| Formula | Functional | Areal energy density of the interface [J m-2] |
|---|---|---|
| TiN on top of Cd2SeTe(110) | DFT-r2SCAN | 1.63 |